Compound & Case & Theory & ⟨Hf–Se⟩ [Å] & ⟨Hf–C⟩ [Å] & Nearest C–H distance between neighboring molecules [Å] & Nearest Se–H distance between neighboring molecules [Å] & Intermolecular d$_{min}$(C···C) [Å] \\
\hline
solid Hf(C4H9Se)2(C5H5)2 (C4H9Se has SMILES CC(C)(C)[Se-]) & molecular crystal, space group P41212, 4 formula units per primitive cell, hypothetical packing copied from the Zr analogue & rev-vdW-DF2 & 2.635 & 2.503 & 2.70 & 2.80 & 3.46 \\